yttrium nickel gallium silicide (Y₃NiGa₃Si₂) (space group P-62m), (10-10) surface, d_slab = 5.9 Å; r²SCAN; mean nearest-neighbour distance 2.638 Å; z_max − z_min of the slab's atomic positions 4.693 Å; minimum atomic pair distance r_min 2.573 Å
Ga2Se5 (space group C2/m), sheet, 1 layer; LDA; cleavage energy E_cl 0.21 J m-2
potassium magnesium hydride (K₂MgH₄) (space group I4/mmm); LDA; calculated direct band gap 3.497 eV
copper iron cobalt selenide (CuFeCo₄Se₈) (space group I-4m2), neutral vacant selenium site (next to 3 Co and 1 Cu), supercell of 28 atoms; HSE (remark: not the ground state; doubtful); cell spin magnetic moment 6 Bohr magnetons; maximum site-projected spin moment 3.554 Bohr magnetons